First-principles data

* cubic VFe₁₄Al intermetallic [Pm3̄m]: r2SCAN meta-GGA net magnetic moment μ 2.06 μB/atom
* PrIrBr [P-3m1]: r2SCAN+D4 K0 39 GPa
* triclinic Zr₆CuO (zirconium copper oxide) [P1̄]: r2SCAN+rVV10 calculated density 6.83 g cm⁻³, energy relative to the most stable decomposition products 92 meV per atom, E_coh 6.10 eV/atom, D(EF) 0.77 per eV per atom
* CdAlAsSe [Pca21]: HSE06+D3 cell volume per atom 24.5 A^3/atom